## Mo₂Fe [I4/mcm]
DFT (r2SCAN) results
mean atoms-in-molecules (AIM) charge on Mo: 0.29 e
mean atoms-in-molecules (AIM) charge on Fe: -0.58 e

## GaSnF₄ [C2/m]
DFT (r2SCAN) results
mean atoms-in-molecules (AIM) charge on Ga: 1.51 e
mean atoms-in-molecules (AIM) charge on Sn: 1.65 e
mean atoms-in-molecules (AIM) charge on F: -0.79 e

## Hf₃RuZn₂ [P4/mmm]
DFT (r2SCAN) results
mean atoms-in-molecules (AIM) charge on Hf: 1.29 e
mean atoms-in-molecules (AIM) charge on Ru: -1.74 e
mean atoms-in-molecules (AIM) charge on Zn: -1.07 e

## SmRu₂Ge₂ [I4/mmm]
DFT (r2SCAN) results
mean atoms-in-molecules (AIM) charge on Sm: 1.66 e
mean atoms-in-molecules (AIM) charge on Ru: -0.63 e
mean atoms-in-molecules (AIM) charge on Ge: -0.20 e